Calculated properties

- Bi2Zr6P (P-62m, hexagonal): the Boltzmann equation for a metal (r2SCAN, scaled by Ziman's formula, with PBEsol's spin-orbit correction) ρ_ph(77 K) from Ziman's resistivity formula 24.71 micro-ohm cm
- CuSbSe (Pmn21, orthorhombic): the Boltzmann equation for a metal (r2SCAN, scaled by Ziman's formula, with PBEsol's spin-orbit correction) ρ_ph(77 K) from Ziman's resistivity formula 11.17 micro-ohm cm
- HfTe4 (P4/mcc): the Boltzmann equation for a metal (r2SCAN, scaled by Ziman's formula, with PBEsol's spin-orbit correction) ρ_ph(77 K) from Ziman's resistivity formula 18.03 micro-ohm cm
- TiHfN (Cmmm, orthorhombic): the Boltzmann equation for a metal (r2SCAN, scaled by Ziman's formula, with PBEsol's spin-orbit correction) ρ_ph(77 K) from Ziman's resistivity formula 3.22 micro-ohm cm